Calculated properties

Compound, Case, Theory, Remark, Transition level above valence band of 4H-SiC (0/-1) [eV], Transition level above valence band of 4H-SiC (-1/-2) [eV]
near-interface V_C at SiO2/4H-SiC(11-20), "at a depth of 5.3 Å in the 4H-SiC from interface 1, site bound to 4 Si", HISS, one site in one model; a metastable level in HSE06; the same calculation in HSE06 missed its lab check, 3.24, 3.11